## SbN2SeS (space group C2/m)
HSE06+D3(BJ) results
atomic volume: 23.4 Å^3/atom